Simulation summary

Formula	System	Method	Remark	Result
HCOOH* fragmentation step giving HCO* + OH* on an Pt(111) slab	-	r²SCAN+rVV10//rev-vdW-DF2	the same calculation in rev-vdW-DF2 missed its lab check	activation barrier relative to the adsorbed reactant 0.71 eV; Ea,app (from the gas-phase reactant) -0.11 eV
reaction CO2* → CO* + O* on Ir(111) precovered with 7.8 CO per nm²	1.03 nm² cell	rev-vdW-DF2	this method missed its lab check on clean surfaces' barriers; the layer rearranges into a higher form than its reference, and a lower one may exist	activation barrier relative to the adsorbed reactant 0.97 eV; Ea of the reverse step, with the products adsorbed apart as the reference 1.00 eV; Ea,app (from the gas-phase reactant) 0.81 eV; change in transition-state energy from the clean surface, with both energies relative to the gas 0.49 eV
N2H4(ads) → NH2NH(ads) + H(ads) on Ru(10-15) at a C2H5 precoverage of 5.9 nm⁻²	1.35 nm² cell	r²SCAN+rVV10//rev-vdW-DF2	the same calculation in rev-vdW-DF2 missed its lab check on clean surfaces' barriers; the layer has a lower arrangement that the search missed; the barrier may be too high, as the path starts above the reactants' lowest state; the search may have missed a lower arrangement of the layer	activation barrier relative to the adsorbed reactant 0.73 eV; change in transition-state energy from the clean surface, with both energies relative to the gas 1.07 eV
dissociation of adsorbed Si3H8 into adsorbed SiH3SiH2 and SiH3 on the Ni/Si-terminated NiSi(111) surface bearing 1.9 acetylacetonate (acac) per nm²	1.54 nm² cell, acac: acetylacetonate	RPBE//rev-vdW-DF2	an adsorbed state may be short-lived; the surface itself rearranges; only an estimate, as no saddle converged; the reactant is unbound in this method, so this means little	activation barrier relative to the adsorbed reactant 1.56 eV
the reaction NiCl* → Ni* + Cl* on Ni-terminated δ-Ni2Si(100) (axes b < a < c) precovered with 15.3 Si per nm²	1.05 nm² cell	RPBE//rev-vdW-DF2	a bond is so stretched that an adsorbate may be little more than its pieces; the barrier may be far too high, as the path may not begin at the reactant's lowest pose	activation barrier relative to the adsorbed reactant 0.51 eV
decomposition of the OH adsorbate to H and O adatoms on rhodium (100)	-	r²SCAN+rVV10//rev-vdW-DF2	the same calculation in rev-vdW-DF2 missed its lab check	activation barrier relative to the adsorbed reactant 0.95 eV
cleavage of one H atom from adsorbed CH3CHC to form CH2CHC* and H* on the Sc/Si termination of ScSi(010) (axes chosen so that c < a < b)	-	RPBE//rev-vdW-DF2	-	activation barrier relative to the adsorbed reactant 0.91 eV
surface reaction AlH(CH3)2_ad → Al(CH3)2_ad + H_ad on Al-terminated Al3Ta(110) in the presence of 17.9 coadsorbed Ta per nm²	1.4 nm² cell	r²SCAN+rVV10//rev-vdW-DF2	the same calculation in rev-vdW-DF2 missed its lab check on clean surfaces' barriers; it may split as it lands	activation barrier relative to the adsorbed reactant 0.22 eV